First-principles data

- 4H-carborundum (P63mc), defect pair of boron on the silicon site and chlorine on the carbon site, 4H polytype, charge +1, spin 1/2, on the hexagonal site of C and the quasi-cubic site of Si, about C1 symmetry, nucleus: Si with 4 C at 1.87 to 1.90 Å, 3.14 Å from the atom with the most spin: r2SCAN on HSE06 geometries net spin on the atom (in its Voronoi cell) 0.013 electrons
- HfO2 (Pca21), W on Hf's site, charge -1, spin 3/2, about C1 symmetry, nucleus: Hf with 7 O at 2.04 to 2.23 Å, 3.41 Å from the atom with the most spin: HSE06 (remark: the electron may be partly the host's own) net spin on the atom (in its Voronoi cell) 0.006 electrons, net d spin on the atom (in its PAW sphere) 0.005 electrons
- diamond cubic elemental silicon, defect pair of substitutional gold and substitutional selenium, charge 0, spin 1/2, about Cs symmetry, nucleus: Se with 3 Si at 2.42 Å and 1 Au at 2.76 Å, part of the defect, 2.76 Å from the atom with the most spin: r2SCAN on HSE06 geometries (remark: sensitive to the k-mesh) net spin on the atom (in its Voronoi cell) 0.009 electrons